PBEsol run on Ga3Al3N2Sb4 in P3m1 finished: energy of formation = 0.2 eV/atom
r2SCAN run on Mg3ZnO4 in Pmmm, #47, -2% uniaxial strain along [010] finished: volume = 9 Å³/atom